Computed values

Sn4CaSr3O12 (Pm, #6) | r²SCAN | maximum polar LO phonon wavenumber: 745 cm^-1
monoclinic bismuth chromite | r2SCAN+U and HSE06 | maximum polar LO phonon wavenumber: 677 cm^-1
NiCa4O6 (R-3c, #167) | r2SCAN+U | maximum polar LO phonon wavenumber: 617 cm^-1
Bi4Te3S3 (R3m) | r2SCAN and r2SCAN+rVV10 | maximum polar LO phonon wavenumber: 239 cm^-1
VNa3OS3 (Cmc2_1, #36) | r²SCAN | maximum polar LO phonon wavenumber: 917 cm^-1
BaTiV2O8 (C2/m) | r²SCAN | maximum polar LO phonon wavenumber: 987 cm^-1
CdSbS2Cl (Pnma, #62) | r²SCAN | maximum polar LO phonon wavenumber: 340 cm^-1
Cs2KCo(CN)6 (P21/c) | r²SCAN | maximum polar LO phonon wavenumber: 2178 cm^-1
VCaSi2O7 (C2, #5) | r2SCAN+U and HSE06 | maximum polar LO phonon wavenumber: 1123 cm^-1
GaInF6 (R-3, #148) | r²SCAN | maximum polar LO phonon wavenumber: 633 cm^-1
In2BaTe4 (Cccm, #66) | r2SCAN and r2SCAN+rVV10 | maximum polar LO phonon wavenumber: 184 cm^-1
SrPd2S4 (P21/m) | r²SCAN | maximum polar LO phonon wavenumber: 474 cm^-1
SrNaP3O9 (P-1, #2) | r²SCAN | maximum polar LO phonon wavenumber: 1334 cm^-1
PtS2 (platinum disulfide) (R-3m, #166) | r2SCAN and r2SCAN+rVV10 | maximum polar LO phonon wavenumber: 338 cm^-1
YMnTeO6 (C2/c) | r2SCAN+U and HSE06 | maximum polar LO phonon wavenumber: 781 cm^-1
Mn2Na3SbO6 (C2/m, #12) | r2SCAN+U and HSE06 | maximum polar LO phonon wavenumber: 628 cm^-1